When a Br-on-As substitution in ordered In0.75Al0.25As (P-43m, No. 215) (atomically ordered alloy) is calculated with r2SCAN+rVV10, the Bader charge of the Br atom in charge state +2 is -0.70 e.